First-principles data

germanium (Ge), interstitial F atom adjacent to a Sn substitutional, at the measured lattice, charge +1; DFT (r2SCAN); Bader charge of Ge (one atom 2.6 Å from the defect's centre): -0.09 e; Bader charge of Ge (one atom 2.8 Å from the defect's centre): 0.42 e; Bader charge of Ge (one atom 2.9 Å from the defect's centre): -0.12 e; Bader charge of Ge (one atom 3.0 Å from the defect's centre): -0.12 e; Bader charge of Ge (mean over 2 atoms 3.8 Å from the defect's centre): 0.02 e; Bader charge of Ge (mean over 2 atoms 3.9 Å from the defect's centre): 0.00 e
α-quartz germania (P3121), Y-on-Ge substitution adjacent to a F-on-O substitution, charge -2; DFT (r2SCAN); Bader charge of Ge (one atom 2.3 Å from the defect's centre): 1.36 e; Bader charge of O (mean over 2 atoms 2.6 Å from the defect's centre): -1.29 e; Bader charge of Ge (one atom 2.9 Å from the defect's centre): 2.55 e; Bader charge of O (mean over 2 atoms 2.9 Å from the defect's centre): -1.29 e; Bader charge of O (one atom 3.3 Å from the defect's centre): -1.26 e; Bader charge of O (mean over 2 atoms 3.4 Å from the defect's centre): -1.27 e